[r2SCAN+rVV10] Na2TeI6 (P312): formation energy from the elements = -0.70 eV/atom
[r²SCAN] Na₃BiO₄ (P2/c): formation energy from the elements = -1.54 eV/atom [observed: formation enthalpy = -291 kcal/mol, or -1.58 eV/atom (298 K)]
[r2SCAN+rVV10] CuBiSb₂ (P3): formation energy from the elements = 0.01 eV/atom
[r²SCAN] Zn₂InNbN₄ (Pmn2₁): formation energy from the elements = -0.50 eV/atom
[r²SCAN] CuTiTaO₅ (P2₁): formation energy from the elements = -2.62 eV/atom
[r²SCAN] MgZn₂CoTe₄ (I-42m): formation energy from the elements = -0.53 eV/atom
[r2SCAN+rVV10] Ag₄PtSe₃ (P3): formation energy from the elements = -0.16 eV/atom
[r2SCAN+rVV10] CuTiTeO₅ (P-1): formation energy from the elements = -1.83 eV/atom
[r2SCAN+rVV10] Zn₃SnSe₅ (P3m1): formation energy from the elements = -0.68 eV/atom
[r²SCAN] YCu3As2 (P4/nmm), no spin: formation energy from the elements = -0.51 eV/atom
[r²SCAN] ZnMo₂O₅ (Immm): formation energy from the elements = -1.68 eV/atom
[r²SCAN] VAsO5 (P1): formation energy from the elements = -1.59 eV/atom
[r2SCAN+rVV10] CaMgC (Pnma): formation energy from the elements = 0.19 eV/atom
[r²SCAN] La2ScN3 (Pmmn): formation energy from the elements = -1.68 eV/atom
[r2SCAN+rVV10] Zn₂SnO₃(CO₃) (P2₁/m): formation energy from the elements = -1.57 eV/atom
[r2SCAN+rVV10] Sc2SnS4 (C2/m): formation energy from the elements = -1.70 eV/atom
[r²SCAN] Cd2BeO3 (C2/c): formation energy from the elements = -1.70 eV/atom
[r²SCAN] BaZnPtTe₃ (P2₁/m): formation energy from the elements = -0.79 eV/atom
[r2SCAN+U] Gd₂Ni₂O₅ (P2₁/m): formation energy from the elements = -2.51 eV/atom
[r2SCAN+U] V5O8 (Pbca): formation energy from the elements = -2.48 eV/atom
[r2SCAN+U] Li₆MnO₄ (Pnma): formation energy from the elements = -1.99 eV/atom
[HSE06+D3] MgGeO2(OH)2 (P21): formation energy from the elements = -1.82 eV/atom
[r²SCAN] NiPd (P-6m2): formation energy from the elements = 0.11 eV/atom
[r²SCAN] Y₂Zn₂O₅ (C2/m): formation energy from the elements = -2.75 eV/atom
[r²SCAN] YNi₉In₂ (P4/mbm): formation energy from the elements = -0.22 eV/atom
[r2SCAN+rVV10] Mg₅SiP₂ (C2/m): formation energy from the elements = -0.54 eV/atom
[HSE06] ordered GaAs₀.₆P₀.₄ (Imm2): formation energy from the elements = -0.47 eV/atom
[r²SCAN] ScGa₃O₃ (P-31m): formation energy from the elements = -1.83 eV/atom
[r2SCAN+U] Ni₃ZrO₅ (Pmma): formation energy from the elements = -2.05 eV/atom
[r2SCAN+rVV10] MgSc₂S₄ (C2/m), non-spin-polarized: formation energy from the elements = -2.06 eV/atom
[r2SCAN+rVV10] La₄CuP₄O (C2/m): formation energy from the elements = -1.80 eV/atom
[r²SCAN] FeCoAs (F-43m): formation energy from the elements = -0.15 eV/atom